## F-terminated m-HfO2(-111) (18.3 F nm⁻²), surface Hf atom (bonded to 7 O and F; 5.5 Å below the adsorbate-free surface's top heavy atom) beside intact adsorbed InMe3, adsorbed at a surface density of 0.76 × 10¹⁴ per cm²
r2SCAN ΔSCF on r2SCAN+rVV10 geometries results
remark: its lab check passed, but had no case like this; the surface is metastable, as it has a lower form; partly dissociated, with a bond stretched by over 18%; at best metastable, as a reacted form is lower; a bond of the surface opens; less sure for a transition metal in a compound
EB(Hf 4f7/2) − EB(substrate Hf 4f7/2): 0.05 eV
Hf 4f7/2 initial-state shift vs. the substrate line: 0.08 eV
final-state component of the Hf 4f7/2 CLS (referenced to the substrate line): -0.03 eV